Simulation summary

Q: What does DFT-r2SCAN give for Yb<sub>2</sub>CdO<sub>2</sub>(SO<sub>4</sub>) (P-1)?
A: The sulfur 3p occupation number per atom is 1.2, the centroid of the occupied S 3p PDOS (E<sub>F</sub> = 0) is -10.88 eV, the oxygen 2p occupation number per atom is 4.8 and the centroid of the occupied O 2p PDOS (E<sub>F</sub> = 0) is -6.07 eV.

Q: What does r2SCAN+rVV10 shifted to the HSE06 gap give for C10H8HgI2N2S2 (C2/c)?
A: The refractive index in the long-wavelength limit is 1.93, the electronic contribution to the dielectric constant is 3.71, the refractive index n (λ = 589 nm) is 2.00, the birefringence Δn at long wavelengths is 0.257, the Δn at 589 nm is 0.294 and the Abbe no. is 17.

Task: estimate the r2SCAN+U result for LiMgCrO4 (Cmcm).
Answer: net magnetization 0.00 μB/atom

Task: estimate the DFT-r2SCAN result for Zr<sub>2</sub>NiAl<sub>5</sub> (Pbam).
Answer: elastic modulus c<sub>11</sub> 238 GPa, elastic modulus c<sub>12</sub> 51.3 GPa, elastic modulus c<sub>13</sub> 70.9 GPa, elastic modulus c<sub>22</sub> 241 GPa, elastic modulus c<sub>23</sub> 69.1 GPa and elastic modulus c<sub>33</sub> 224 GPa